When one Br atom captured by the Si monovacancy in CoSi (space group P213, cubic) is calculated with r2SCAN (remark: not checked against measurements; the small cell strains the interstitial, raising its energy), the log10 of the vacancies per host atom needed to trap half of the Br (100 °C) is -111.0, the log10 of the vacancies per host atom needed to trap half of the Br (400 °C) is -61.6 and the log10 of the vacancies per host atom needed to trap half of the Br (800 °C) is -38.6.

We ran r2SCAN on one Br atom captured by the Al monovacancy in AlOs (space group Pm-3m, cubic) (remark: not checked against measurements; the small cell strains the interstitial, raising its energy; the lone vacancy reconstructs, with one Os atom moved from its own site to a site of Al) and found that its log10 of the vacancies per host atom needed to trap half of the Br (100 °C) is -79.6, its log10 of the vacancies per host atom needed to trap half of the Br (400 °C) is -44.1 and its log10 of the vacancies per host atom needed to trap half of the Br (800 °C) is -27.6.

When one Br atom captured by the Ru monovacancy in RuSi (space group Pm-3m, cubic) is calculated with r2SCAN (remark: not checked against measurements; the small cell strains the interstitial, raising its energy), the log10 of the vacancies per host atom needed to trap half of the Br (100 °C) is -68.0, the log10 of the vacancies per host atom needed to trap half of the Br (400 °C) is -38.1 and the log10 of the vacancies per host atom needed to trap half of the Br (800 °C) is -24.1.